Calculations on LaMn2GeN (space group Cmcm) with r2SCAN yield a magnetization M of 0.00 μ_B/atom.
With r2SCAN, we obtain for rhombohedral SrTi2SnO6 (space group R3m) a volumetric mass density of 5.37 g/cm³, an E_compound − E_competing phases of 67 meV atom⁻¹ and an atomisation energy per atom of 6.09 eV/atom.